DFT results

* clean α-Al₂O₃(0001), surface Al atom (bonded to 3 O, and to O of the adsorbate; 0.3 Å above the adsorbate-free surface's top heavy atom; one of 3 alike) beside intact adsorbed Ti(OMe)4, coverage 0.73 × 10¹⁴ cm⁻²: r2SCAN ΔSCF on r2SCAN+rVV10 geometries (remark: its lab check passed, but had no case like this; its calibration, in a metal, may not carry over) binding energy E_b of the aluminum 2p3/2 level with respect to the vacuum level of the surface without adsorbates (calibrated to one measured line) 78.55 eV
* adsorbate-free Ru(0001), Al atom (bonded to N, and to 3 Ru of the surface) of intact adsorbed AlH3(NMe3), coverage 0.99 × 10¹⁴ cm⁻²: RPBE ΔSCF on r2SCAN+rVV10 geometries (remark: its lab check passed, but had no case like this; its calibration, in a metal, may not carry over) Al 2p3/2 binding energy (referenced to the Fermi level, calibrated to one measured line) 73.28 eV
* adsorbate-free Al(111), surface Al atom (bonded to 8 Al, and to Si of the adsorbate; 0.1 Å above the adsorbate-free surface's top heavy atom; one of 2 alike) beside the adsorbed product of the step SiH2Cl* → SiH2* + Cl* (earlier: SiH2Cl2 dissociates at its bond to Cl), coverage 0.91 × 10¹⁴ cm⁻²: RPBE ΔSCF on r2SCAN+rVV10 geometries (remark: its lab check passed, but had no case like this; the product may have lower forms) Al 2p3/2 binding energy (referenced to the Fermi level, calibrated to one measured line) 72.57 eV, Al 2p3/2 CLS relative to the substrate component -0.08 eV
* Si₀.₅Ge₀.₅(100) with all dimers as OH–Si–Ge–H, alternating in orientation along the row, Al atom (in C4H10Al; bonded to 2 C, and to O of the surface) of reacted AlEt3 (split into C4H11AlO (with OH from the slab, with no bond to the surface) and C2H5 (on Si)), coverage 0.82 × 10¹⁴ cm⁻²: r2SCAN ΔSCF on r2SCAN+rVV10 geometries (remark: its lab check passed, but had no case like this; one random arrangement of the alloy; its calibration, in a metal, may not carry over; other products may be lower) binding energy E_b of the aluminum 2p3/2 level with respect to the vacuum level of the surface without adsorbates (calibrated to one measured line) 78.47 eV